Simulation summary

Calculations on BaZnGa3 (I-4m2, tetragonal) with DFT (r2SCAN) yield a field gradient Vzz (Ba) of 4.29 ×10²¹ V/m², a field gradient's asymmetry (Ba) of 0.00, a quadrupole coupling size (Ba) of 24.5 MHz, a highest NQR line (Ba) of 12.2 MHz, a field gradient Vzz (Zn) of -3.97 ×10²¹ V/m² and a field gradient's asymmetry (Zn) of 0.00.

Calculations on Hf2ZrSi (Cmcm, orthorhombic) with DFT (r2SCAN) yield a formation energy of -0.54 eV per atom.

Calculations on Sr3Al2HfO9 (P-3m1, trigonal) with DFT (r2SCAN) yield a reflectance (450 nm) of 5 %, a reflectance (550 nm) of 3 %, a reflectance (633 nm) of 2 % and a reflectance (650 nm) of 2 %.

Calculations on CsTcF6 (R-3m, rhombohedral) with r²SCAN shifted to the HSE06 gap yield a refractive index at long wavelengths of 1.59, an electronic permittivity of 2.53, a refractive index at 589 nm of 1.69, a birefringence at long wavelengths of 0.012, a birefringence at 589 nm of 0.113 and an onset of direct absorption at 1 per μm of 2.04 eV.

Calculations on Ga2UBr6 (P21/c, monoclinic) with r²SCAN+U yield an electron density of states mass of 13 m_e, an effective density of conduction states at 300 K of 1.1e+21 per cm³, a distance to the next conduction band of its spin of 0.00 eV, a distance to the conduction bottom of the other spin of 1.03 eV, a hole mass of 3.7 m_e and a hole density of states mass of 4.6 m_e.

Calculations on NiPtZn2 (Fm-3m, cubic) with DFT (r2SCAN) yield a mean Bader charge (Ni) of 0.02 e, a mean Bader charge (Pt) of -1.02 e and a mean Bader charge (Zn) of 0.50 e.

Calculations on Sc5NbCo6 (Immm, orthorhombic) with DFT (r2SCAN) yield a mean Bader basin volume (Sc) of 10.6 Å³, a mean Bader basin volume (Nb) of 15.2 Å³ and a mean Bader basin volume (Co) of 19.2 Å³.

With DFT (r2SCAN), we obtain for La2PdAu (Amm2, orthorhombic) a plasma frequency of 4.30 eV, a rms Fermi velocity of 4.43 ×10⁵ m/s, a resistivity times mean free path of 12.8 ×10⁻¹⁶ Ω m², a lowest plasma frequency of 3.98 eV, a highest plasma frequency of 4.67 eV and a resistivity times mean free path along best axis of 11.0 ×10⁻¹⁶ Ω m².

Calculations on BaCdP2O7 (P-1) with r²SCAN + spin-orbit coupling yield a valence spin splitting of 0.00 meV, a valence spin splitting coefficient α of 0.00 eV Å, a conduction spin splitting of 0.00 meV and a conduction spin splitting coefficient α of 0.00 eV Å.

Calculations on BaCu3Si2 (C2/m, monoclinic) with DFT (r2SCAN) yield a volume of 17.8 Å³ per atom.

With DFT (r2SCAN), we obtain for Co2AuAl3 (P4/mmm, tetragonal) a volume of 13.0 Å³ per atom.

With r²SCAN+U, we obtain for Cs2UI2Cl4 (I4/mmm, tetragonal) an electrons per atom (filled shells, Cs 5p) of 6.0, a band centre from the valence band top (filled shells, Cs 5p) of -7.45 eV, an electrons per atom (filled shells, U 6d) of 2.3, an electrons per atom (filled shells, U 5f) of 2.8, a band centre from the valence band top (filled shells, U 5f) of -0.76 eV and an electrons per atom (filled shells, I 5p) of 5.4.